{"compound": "tricobalt tetrasulfide", "space_group": "I41/amd", "system": "Zn(Co) (4-fold site), 1 out of 12", "method": "DFT (PBE)", "mean density of states in a window of roughly ±0.4 eV centred on EF [states/eV per atom]": 0.615, "spin polarization near EF [%]": -6.08, "total magnetic moment per cell [μ_B]": 1.247, "largest atomic spin magnetic moment [μ_B]": 0.650}
{"compound": "A15 V3Sn", "space_group": "Pm-3n", "method": "PW91", "remark": "doubtful", "mean density of states in a window of roughly ±0.4 eV centred on EF [states/eV per atom]": 1.214}
{"compound": "TiTaCo6", "space_group": "P4/mmm", "method": "PW91", "mean density of states in a window of roughly ±0.4 eV centred on EF [states/eV per atom]": 1.147}
{"compound": "In3P2As", "space_group": "I4/mmm", "system": "Si substituting for In (next to 1 As and 5 P), 1 in 15", "method": "optB88-vdW", "mean density of states in a window of roughly ±0.4 eV centred on EF [states/eV per atom]": 0.437}
{"compound": "Hf2Ti2C3N", "space_group": "R3m", "method": "DFT (PBEsol)", "mean density of states in a window of roughly ±0.4 eV centred on EF [states/eV per atom]": 0.195}
{"compound": "Al4Zr2C5", "space_group": "R-3m", "system": "Sn(Al) (site 2 of 2), 8.33% Sn doping", "method": "LAK", "mean density of states in a window of roughly ±0.4 eV centred on EF [states/eV per atom]": 0.112}
{"compound": "WTiSe4", "space_group": "P-6m2", "system": "Sc substituting for W, 1 in 4", "method": "optB86b-vdW", "mean density of states in a window of roughly ±0.4 eV centred on EF [states/eV per atom]": 0.533}
{"compound": "PtCu4", "space_group": "Immm", "system": "neutral Pt(Cu) (next to 8 Cu and 4 Pt), supercell size: 35 atoms", "method": "DFT (PBEsol)", "mean density of states in a window of roughly ±0.4 eV centred on EF [states/eV per atom]": 0.405}
{"compound": "cubic Laves phase SrPd2", "space_group": "Fd-3m", "method": "r2SCAN meta-GGA", "mean density of states in a window of roughly ±0.4 eV centred on EF [states/eV per atom]": 0.395}
{"compound": "WMo2Ge6", "space_group": "C2/m", "system": "neutral Mo(Ge) (next to 5 Ge and 5 Mo), supercell size: 27 atoms", "method": "r2SCAN meta-GGA", "mean density of states in a window of roughly ±0.4 eV centred on EF [states/eV per atom]": 0.307}
{"compound": "Hf4CN3", "space_group": "Cmmm", "method": "SCAN", "mean density of states in a window of roughly ±0.4 eV centred on EF [states/eV per atom]": 0.242}
{"compound": "carrollite (copper cobalt sulfide)", "system": "Si(Co), 25% Si doping", "method": "WC", "mean density of states in a window of roughly ±0.4 eV centred on EF [states/eV per atom]": 0.489}
{"compound": "LaB4C2", "space_group": "Amm2", "system": "Cl substituting for C, 1 in 8", "method": "DFT (PBE)", "mean density of states in a window of roughly ±0.4 eV centred on EF [states/eV per atom]": 0.129}
{"compound": "γ-nickel", "method": "DFT (PBE)", "mean density of states in a window of roughly ±0.4 eV centred on EF [states/eV per atom]": 1.474, "spin polarization near EF [%]": -67.75, "largest atomic spin magnetic moment [μ_B]": 0.648, "measured": "ordered moment = 0.6 μB (fcc, for Ni, 0 K, neutron diffraction)"}
{"compound": "W2MoSi6", "space_group": "Fmmm", "method": "DFT (PBE)", "mean density of states in a window of roughly ±0.4 eV centred on EF [states/eV per atom]": 0.128}
{"compound": "MnAu2", "space_group": "I4/mmm", "method": "DFT (PBEsol)", "mean density of states in a window of roughly ±0.4 eV centred on EF [states/eV per atom]": 0.360, "spin polarization near EF [%]": -6.59, "largest atomic spin magnetic moment [μ_B]": 3.825, "measured": "ordered moment = 3.04 μB (tetragonal, for Mn, 290 K)"}
{"compound": "LiFeSSe", "space_group": "P3m1", "method": "DFT (PBEsol)", "mean density of states in a window of roughly ±0.4 eV centred on EF [states/eV per atom]": 0.652}
{"compound": "D019 Ti3Sn", "space_group": "P63/mmc", "system": "neutral Sn vacancy, 24-atom cell", "method": "DFT-LDA", "remark": "doubtful: the average over energy may be far from the value at the Fermi level itself, and can even change the other way", "mean density of states in a window of roughly ±0.4 eV centred on EF [states/eV per atom]": 1.269}
{"compound": "PtTe", "space_group": "R-3m", "system": "Bi substituting for Pt, 1 in 14", "method": "DFT (PBE)", "mean density of states in a window of roughly ±0.4 eV centred on EF [states/eV per atom]": 0.479}
{"compound": "TiGeSi", "space_group": "Imm2", "system": "Al(Ge), 11.1% Al doping", "method": "DFT (PBE)", "mean density of states in a window of roughly ±0.4 eV centred on EF [states/eV per atom]": 0.566}
{"compound": "RhCu2Al2", "space_group": "R3m", "system": "Si(Al) (next to 6 Al, 3 Cu and 3 Rh), 25% Si doping", "method": "DFT (PBEsol)", "mean density of states in a window of roughly ±0.4 eV centred on EF [states/eV per atom]": 0.453}
{"compound": "L12 PdNi3", "system": "Au(Ni), 8.33% Au doping", "method": "DFT (PBE)", "mean density of states in a window of roughly ±0.4 eV centred on EF [states/eV per atom]": 1.505, "spin polarization near EF [%]": -66.51, "total magnetic moment per cell [μ_B]": 8.811, "largest atomic spin magnetic moment [μ_B]": 0.753}
{"compound": "MgCdSn2Se4", "space_group": "Cmmm", "method": "DFT (PBE)", "mean density of states in a window of roughly ±0.4 eV centred on EF [states/eV per atom]": 0.158}
{"compound": "VTaNbC3", "space_group": "P3m1", "system": "Hf(V), 1 out of 4", "method": "DFT (PBEsol)", "mean density of states in a window of roughly ±0.4 eV centred on EF [states/eV per atom]": 0.387}